## gaseous CuH2⁺, singlet, rearranged, cation of: copper dihydride
ωB97X-D3(BJ) results
minimum Cu-H distance: 1.786 angstrom
angle subtended at Cu by two H atoms: 25 °